Simulation summary

Task: estimate the scalar-relativistic r2SCAN result for the Sb + Te system (two neutral atoms in free space) (lowest-energy state found, with respect to the isolated atoms) (remark: not checked against measurements).
Answer: interatomic potential energy U(r) at r = 2.4 Å -2.540 eV

Task: estimate the scalar-relativistic r2SCAN result for the Ne + Ta system (two neutral atoms in free space) (lowest-energy state found, with respect to the isolated atoms) (remark: not checked against measurements).
Answer: interatomic potential energy U(r) at r = 0.25 Å 6978.1 eV, interatomic potential energy U(r) at r = 0.3 Å 4489.9 eV, interatomic potential energy U(r) at r = 0.35 Å 2975.1 eV, interatomic potential energy U(r) at r = 0.4 Å 2049.3 eV, interatomic potential energy U(r) at r = 0.45 Å 1458.6 eV and interatomic potential energy U(r) at r = 0.5 Å 1060.4 eV

Q: What does scalar-relativistic LDA give for the Ne + Ti system (two neutral atoms in free space) (lowest-energy state found, with respect to the isolated atoms) (remark: not checked against measurements)?
A: The interatomic potential energy U(r) at r = 2.6 Å is -0.034 eV and the interatomic potential energy U(r) at r = 2.8 Å is -0.042 eV.

Q: What does scalar-relativistic r2SCAN give for the Sn + Hg system (two neutral atoms in free space) (lowest-energy state found, with respect to the isolated atoms) (remark: not checked against measurements)?
A: The interatomic potential energy U(r) at r = 1.5 Å is 39.21 eV, the interatomic potential energy U(r) at r = 1.6 Å is 25.35 eV, the interatomic potential energy U(r) at r = 1.8 Å is 10.30 eV, the interatomic potential energy U(r) at r = 2 Å is 3.777 eV, the interatomic potential energy U(r) at r = 2.2 Å is 0.984 eV and the interatomic potential energy U(r) at r = 2.4 Å is -0.145 eV.